First-principles data

thallium cadmium indium bromide (TlCdInBr6), thin (11-20)-oriented layer, thickness ≈ 10 Å by DFT-LDA -> electron affinity (EA) 4.35 eV
gallium aluminum antimonide (Ga2AlSb3) [Pmm2, orthorhombic], In_{Ga} defect (site 2 of 3), sublattice concentration 1/8 by N12 -> substitutional energy 0.29 eV
LaMoO4 [C2/c], (010) surface, 17.2 Å film by hybrid DFT (HSE06) (remark: doubtful: it includes the strain energy of another functional's geometry) -> surface energy γ 0.72 J/m2
Zr-Cu-Ga compound ZrCu6Ga6 [C2/m, monoclinic], neutral Cu_{Ga} defect (site 3 of 3), 26-atom simulation cell by r2SCAN+SOC -> near-Fermi-level density of states (DOS, window half-width ≈ 0.4 eV) 0.277 states/eV per atom
niobium aluminum tin carbide (Nb4AlSnC2) [P-6m2, hexagonal] by DFT (r2SCAN) -> near-Fermi-level density of states (DOS, window half-width ≈ 0.4 eV) 0.440 states/eV per atom
HfZr3N4O2 [Amm2] by DFT (PBEsol) (remark: doubtful: it relaxed to a cell whose proportions differ from the given one's by over 8%) -> formation energy -2.26 eV atom⁻¹
Ir-Pt-Al compound Ir29PtAl6 [Cmmm, orthorhombic] by hybrid DFT (HSE06) -> near-Fermi-level density of states (DOS, window half-width ≈ 0.4 eV) 0.630 states/eV per atom
barium palladium silicide (BaPdSi) [P2_13, cubic], (001) surface, film 6.6 angstroms in thickness by DFT (PBEsol) -> surface energy γ 1.00 J/m2
hafnium vanadium oxide (HfV2O6) [C2/m, monoclinic], (110) surface, film 9.7 angstroms in thickness by HISS -> calculated energy band gap 4.10 eV
ordered WGe0.2Si1.8 [I4mm, tetragonal] by hybrid DFT (HSE06) -> formation energy -0.32 eV atom⁻¹
SrMgZn2F8 [Cmmm], (010) surface, 7.0 Å film by hybrid DFT (HSE06) -> ⟨dNN⟩ 2.011 Å, vertical distance between the film's topmost and bottommost nuclei 6.340 Å, smallest interatomic separation 1.896 Å
Zr6PdIn [I4/mmm] by DFT (r2SCAN) -> formation energy -0.26 eV atom⁻¹
Al3InGa6P10 [P1] by DFT (PBEsol) -> calculated energy band gap 1.48 eV
Mn-Co compound MnCo3 [R-3m, rhombohedral], (0001) surface, film 9.9 angstroms in thickness by hybrid DFT (HSE06) -> near-Fermi-level density of states (DOS, window half-width ≈ 0.2 eV) 0.191 states/eV per atom, near-EF spin polarization -7.27 %
indium gallium phosphide (In2GaP3) [P2_1, monoclinic], Cd_{In} defect (site 2 of 2), sublattice concentration 1/8 by DFT (r2SCAN) -> lattice parameter a 3.999 Å, length of lattice vector b 6.686 Å, unit-cell parameter c 10.84 Å, mean distance between the dopant and its 4 nearest neighbours 2.537 Å, relative change in volume per atom -0.328 %
lead tin selenide (Pb5SnSe6) [P2/m, monoclinic] by DFT (PBEsol) -> formation energy -0.52 eV atom⁻¹